{"formula": "LiMnTeO6", "sg": "P312", "xc": "r²SCAN", "Fermi-level density of states g(EF) in the presence of SOC [per eV per atom]": 0.43}
{"formula": "Ca2CuGa3Ge4", "sg": "P-4m2", "xc": "r²SCAN", "ωp [eV]": 5.36, "rms electron group velocity at EF [×10⁵ m/s]": 9.56, "figure of merit ρ0λ [×10⁻¹⁶ Ω m²]": 18.6, "min. plasma freq. [eV]": 1.70, "ωp,max [eV]": 6.45, "ρ0λ along the best axis [×10⁻¹⁶ Ω m²]": 13.2}
{"formula": "LaZr2Pd9", "sg": "P4/mmm", "xc": "r²SCAN", "La 5d contribution to N(EF) in states per eV per La atom": 0.13, "La 4f contribution to N(EF) in states per eV per La atom": 0.024, "Zr 4d contribution to N(EF) in states per eV per Zr atom": 0.20, "Pd 4d contribution to N(EF) in states per eV per Pd atom": 0.021}
{"formula": "CsSb", "sg": "P212121", "xc": "r2SCAN+rVV10", "elastic constant C44 [GPa]": 5.1, "elastic constant C55 [GPa]": 8.6, "elastic constant C66 [GPa]": 2.5}
{"formula": "Rb3Pa2S5Cl2", "sg": "I4/mmm", "xc": "HSE", "calculated minimum direct energy gap [eV]": 1.05}
{"formula": "HfTiMnCo", "sg": "F-43m", "xc": "r²SCAN", "volume scaling exponent of the magnetic moment": 3.28, "B [GPa]": 169}
{"formula": "Bi2SbTe3", "sg": "P-3m1", "xc": "r2SCAN+rVV10", "shear modulus [GPa]": 20.0, "elastic modulus [GPa]": 49.9, "lateral contraction ratio ν": 0.25, "mass per unit volume [g cm⁻³]": 7.50, "B [GPa]": 31.1, "universal anisotropy index (5G_V/GR + KV/KR − 6)": 2.1}
{"formula": "AgAl2O(BO3)2", "sg": "C2", "xc": "r²SCAN", "Weiss temperature [K]": 10}
{"formula": "54R-ZnS", "sg": "R3m", "xc": "r²SCAN", "effective mass of holes in the a–b plane [m_e]": 1.1, "hole effective mass along the c axis [m_e]": 2.5, "experimental value": "ZnS (hexagonal): hole mass 1.4 m_e (along c, heavy hole); ZnS (wurtzite, P63mc): hole mass 0.49 m_e (in the basal plane, 298 K)"}
{"formula": "Zr2Ru6B", "sg": "Fm-3m", "xc": "r²SCAN", "shear modulus [GPa]": 105, "elastic modulus [GPa]": 277, "lateral contraction ratio ν": 0.32, "mass per unit volume [g cm⁻³]": 10.3, "B [GPa]": 250, "universal anisotropy index (5G_V/GR + KV/KR − 6)": 0.25}
{"formula": "Sc4HfIn5", "sg": "P4/mmm", "xc": "r²SCAN", "resistivity × MFP, worst axis [×10⁻¹⁶ Ω m²]": 45.1}
{"formula": "Hf2NbAl", "sg": "P4/mmm", "xc": "r²SCAN", "N(EF) [per eV per atom]": 0.68}